Simulation summary

At the r2SCAN+rVV10 level, InSiAs (Imm2, #44) shows an average volume per atom of 25.1 Å^3/atom.